formula	space group	theory	result
Na3K2SiP3	Pnma	r2SCAN+rVV10	electron effective mass along the a axis 0.60 mₑ; conduction-band effective mass along b 0.65 mₑ; m_e* along c 1.1 mₑ
Mn-Ni-Rh compound Mn2NiRh5	Pbam	DFT (r2SCAN)	Mn 3d partial density of states at the Fermi level per eV per Mn atom 0.47; Ni 3d partial density of states at the Fermi level per eV per Ni atom 1.01; Rh 4d partial density of states at the Fermi level per eV per Rh atom 0.96